First-principles data

Mg4Pt2Ga3, (100)-oriented film, about 14 Å thick, orientation given in the ordered crystal's axes, with lithium in place of the outermost magnesium by HSE06 → D(E) averaged from about 0.2 eV below to about 0.2 eV above EF 0.333 states/eV per atom
Zr4MnRh3 [P4/mmm], (110) surface, 11.4 Å film by PBEsol → D(E) averaged from about 0.2 eV below to about 0.2 eV above EF 0.845 states/eV per atom, DOS spin polarization near EF -21.23 %, maximum local spin moment 2.348 μ_B
TiIn3 [I4/mmm], (100) surface, 6.2 Å film by HSE06 (remark: doubtful) → D(E) averaged from about 0.2 eV below to about 0.2 eV above EF 0.648 states/eV per atom
Nb6MoCr [I4/mmm] by HSE06 → D(E) averaged from about 0.2 eV below to about 0.2 eV above EF 0.866 states/eV per atom
Ti2Ir3Sn2 [R3m, No. 160] by r2SCAN+SOC → D(E) averaged from about 0.2 eV below to about 0.2 eV above EF 0.999 states/eV per atom
UCu2As2 [P-3m1, No. 164], (11-20) surface plane, 4.0-Å-thick slab by rVV10 → D(E) averaged from about 0.2 eV below to about 0.2 eV above EF 0.968 states/eV per atom, DOS spin polarization near EF 81.68 %, maximum local spin moment 1.999 μ_B
TiMn2Ga5 [I4/mmm, No. 139], (100) surface plane, 3.8-Å-thick slab by HSE06 → D(E) averaged from about 0.2 eV below to about 0.2 eV above EF 0.535 states/eV per atom, DOS spin polarization near EF -38.23 %, maximum local spin moment 4.125 μ_B
Y3CuAl3Si2 [P-62m, No. 189] by PBEsol → D(E) averaged from about 0.2 eV below to about 0.2 eV above EF 0.451 states/eV per atom, modulus of rigidity (Hill average) 64.22 GPa, Young's modulus (Voigt–Reuss–Hill average) 157.2 GPa, elastic constant C11 157.7 GPa, elastic constant C12 60.60 GPa, elastic constant C13 60.53 GPa
orthorhombic Cu2GeSe3 [Imm2], (010) surface, 11.7 Å film by r²SCAN → D(E) averaged from about 0.2 eV below to about 0.2 eV above EF 0.102 states/eV per atom
SrMgPd4Sn2 [R-3m, No. 166], (11-20) surface plane, 6.8-Å-thick slab by r2SCAN+D3(BJ)-ATM (remark: doubtful) → D(E) averaged from about 0.2 eV below to about 0.2 eV above EF 0.413 states/eV per atom
Ti2TaNbC4 [P4mm, No. 99], (110) surface plane, 11.0-Å-thick slab by HSE06 → D(E) averaged from about 0.2 eV below to about 0.2 eV above EF 0.227 states/eV per atom
TiTaZnC [R3m, No. 160], (11-20) surface plane, 9.2-Å-thick slab by r2SCAN+SOC → D(E) averaged from about 0.2 eV below to about 0.2 eV above EF 0.536 states/eV per atom
BaSc2S3 [P-3m1, No. 164] by r²SCAN → D(E) averaged from about 0.2 eV below to about 0.2 eV above EF 0.464 states/eV per atom
BiTeS2O [P4/nmm, No. 129], (100) surface plane, 11.8-Å-thick slab by HSE06 → D(E) averaged from about 0.2 eV below to about 0.2 eV above EF 0.233 states/eV per atom
Hf2PbC MAX phase by r2SCAN+rVV10+SOC → D(E) averaged from about 0.2 eV below to about 0.2 eV above EF 0.357 states/eV per atom
D019 Ti3Sn [P63/mmc], (10-10) surface, 10.1 Å film by HSE06 → D(E) averaged from about 0.2 eV below to about 0.2 eV above EF 0.948 states/eV per atom